{"formula": "CsZrF5 (cesium zirconium fluoride)", "sg": "P4/mmm", "xc": "HSE06", "calculated lowest direct bandgap [eV]": 8.23}
{"formula": "Gd4O2N2Se", "sg": "R-3m", "xc": "r²SCAN", "calculated lowest direct bandgap [eV]": 2.19}